unsupported 8-cation-layer (011) slab cleaved from ferroelectric o-ZrO2 (Pca21), polar axis c, with 3 H2O taken up on each face per 38 Å² cell by r²SCAN on r²SCAN+rVV10 geometries (remark: not checked against measurements; includes the effect of the field from its faces' net charge) => excess energy per surface area (mean of both faces, relative to the crystal and free H2O at 0 K) -0.022 J/m², energy relative to the bulk monoclinic (P21/c) phase and free H2O at 0 K 43.4 meV per cation
isolated HfO2(111) slab of 5 cation planes constructed from the rhombohedral R3 phase, indexed on a 5.1 × 5.1 × 5.1 Å cell, at -1.5% biaxial strain, bare, faces named by its polarization as cut by LDA on r²SCAN+rVV10 geometries (remark: not checked against measurements; the film left that phase as it relaxed, and what it became depends on the search) => excess energy per surface area (mean of both faces, relative to the equally strained crystal) 1.068 J/m², energy relative to the bulk monoclinic (P21/c) phase without strain 464.2 meV per cation, vacuum level at the polarization's positive face minus that at its negative face 0.00 eV
unsupported (110) nanosheet comprising 7 cationic layers of t-Hf0.5Zr0.5O2 (P42/nmc), indexed on a 3.6 × 3.6 × 5.2 Å cell, Hf and Zr in alternate planes, bare by r²SCAN on r²SCAN+rVV10 geometries (remark: not checked against measurements; the film left that phase as it relaxed, and what it became depends on the search) => excess energy per surface area (mean of both faces, relative to the crystal) 1.291 J/m², energy relative to the bulk monoclinic (P21/c) phase 415.9 meV per cation, magnitude of the difference between its faces' vacuum levels 0.10 eV